At the r²SCAN on HSE06 geometries level, Ti on Sn's site in rutile SnO2 in P42/mnm (charge +1, spin 1/2, about C2v symmetry, nucleus: O with 1 Ti at 1.97 Å and 2 Sn at 2.09 Å, 2.79 Å from the atom with the most spin, mean of 4 alike) (remark: in a test radical the isotropic part was over 25% off the all-electron value) shows a ¹⁷O Fermi contact term of -4.96 MHz and an electron–nuclear dipolar coupling constant T for ¹⁷O (A∥ = A_iso + 2T) of -6.26 MHz.
According to r²SCAN molecular dynamics, one impact of a neutral 35 eV Ar atom on (2×1)-reconstructed silicon (100) surface with one fluorine atom bonded to each dimer atom (incident along the normal, aimed at a point 0.1 Å from the highest Si atom, on a line that passes 0.59 Å from F 1.5 Å above the top and 0.10 Å from Si at the top, slab at 0 K, depths below the host's highest atom, negative above it) (remark: one trajectory, not a mean) has a nearest-neighbor distance d_NN of the projectile at 33.1 fs of 2.15 angstrom, a nearest-neighbor distance d_NN of the projectile at 45.2 fs of 2.07 angstrom, a nearest-neighbor distance d_NN of the projectile at 70.8 fs of 2.47 angstrom, a nearest-neighbor distance d_NN of the projectile at 111.2 fs of 2.94 angstrom, a nearest-neighbor distance d_NN of the projectile at 186.1 fs of 2.96 angstrom and a nearest-neighbor distance d_NN of the projectile at 216.1 fs of 3.36 angstrom.
At the r2SCAN meta-GGA level, Cl impurity at the (10-12) symmetric tilt boundary with [1-210] tilt axis in hexagonal close-packed Ru (one solute atom per 0.69 nm²) (remark: only its sign was checked against measurements) shows a ΔW_sep per solute atom (Rice-Wang), as-cleaved solute site, negative for embrittlement of -4.26 eV and an areal change in separation energy caused by the solute, with no solute rearrangement to other sites on the fracture surface of -1.00 J/m2.
According to r²SCAN with HSE06 band edges, lanthanum on the hafnium site in t-hafnium dioxide (remark: less sure for a partly filled d or f shell; the host's gap may be too narrow; this method missed its lab check) has an E(−1/−2) - E_VBM of 5.73 eV and an E_CBM - E(−1/−2) of 0.63 eV.
At the DFT (PBEsol) level, t-Hf0.5Zr0.5O2:In (P42/nmc) with 18.8% In on the cation sublattice and 4.69% charge-compensating V_O on the O sublattice (stress-free, one quasi-random Hf13Zr13In6O61 cell) (remark: not checked against measurements; the tetragonal cell is distorted, and is tetragonal only on average; nearer to cubic than to tetragonal) shows an ε_∞ (mean) of 5.27.
At the ωB97M-V//r²SCAN+rVV10 level, the reaction Hf* + 4 F* + 3 HCOOH(g) → Hf vacancy + HfF(HCOO)3(g) + 3 HF(g) at a top Hf atom (originally bonded to 6 F) on HfF4 in amorphous form (1.39 nm² cell) (remark: r2SCAN+rVV10 missed its lab check on which materials etch; one site of one small amorphous model) shows an overall reaction energy per removed atom of 3.35 eV.
At the DFT-LDA level, wz-GaN with a cation-site Sb concentration of 4.17% (stress-free, one quasi-random Ga46Sb2N48 cell) (remark: not checked against measurements) shows a √(C_33^D/ρ) of 7.67 km s⁻¹.
According to PBE0-D3(BJ)//ωB97X-D3(BJ), the gas-phase dissociative electron attachment e⁻ + GaMe2(dmae) → GaMe(dmae) + CH3⁻ (dmae: 2-dimethylaminoethoxo) (remark: not checked against measurements) has a reaction threshold energy from thermochemistry at 0 K of 3.26 eV.
At the ωB97M-V/SMD//B3LYP-D4 level, the second intermediate in the aqueous oxidation of the Ge-Si bond of GeH(SiH3)2-SiH3 (a cluster model of SiGe) by HO2⁻ (3 further explicit waters, etchant at 1 mol/L, multistep oxidation; at this point: with the bond broken and nothing in its place) shows an intrinsic atomic orbital partial charge on the central germanium atom of -0.53 e and a leaving Si atom charge (IAO) of 1.01 e.
According to HSE06 ΔSCF on r²SCAN+rVV10 geometries, a Si atom (in H8NSi3; bonded to 2 H and N, and to O of the surface) of reacted trisilylamine (split into H8NSi3 (on O) and H (on Ga)) on non-crystalline InGaZnO4 carrying 6.9 OH per nm² of surface (coverage 0.86 per nm²) (remark: not checked against measurements; one small patch, and a learned potential made the glass; the surface is metastable, as it has a lower form; other products may be lower) has a Si 2p3/2 binding energy shift relative to Si bonded to 3 H and N in gas-phase SiH3(NSi2H6) of -0.88 eV.
According to B3LYP-D4/C-PCM, Si–N bond cleavage by OH⁻ at Si(NH2)2-NH in the Si(NH2)2NH(SiH2NH)2 ring (silicon nitride cluster model) in aqueous solution (3 further explicit waters, etchant at 1 mol/L, associative path) (remark: this method missed its lab check; ωB97M-V's Si-N barriers are far below those from measured etch rates) has an increase in Gibbs energy at 25 °C across the pair of points setting the barrier in ωB97M-V of 76.2 kJ mol⁻¹.
At the r²SCAN-D4//ωB97X-D3(BJ) level, the gas-phase protolysis Si(CH3)3(N(CH3)2) + HCOOH → Si(CH3)2(N(CH3)2)(OCHO) + CH4 (remark: the same calculation in ωB97M-V missed its lab check on activation energies) shows an enthalpic barrier at 298 K from infinitely separated reactants along the singlet reaction path of 131.6 kJ mol⁻¹.